Simulation summary

Task: estimate the ωB97X-D3(BJ) result for the gas-phase oxidative addition MoHCp(CO)2 + SiH2Cl2 → MoH(SiH2Cl)CpCl(CO)2.
Answer: Hirshfeld charge of the molybdenum atom in the product 0.32 e

Task: estimate the ωB97X-D3(BJ) result for the gas-phase reaction Mo(CO)5 + SiH(OSiH3)3 → MoH(Si(OSiH3)3)(CO)5 (second reactant: a molecular model of a hydride; surface modeled: silica) (remark: the bond is only partly broken in the product).
Answer: Hirshfeld charge of the molybdenum atom in the product 0.17 e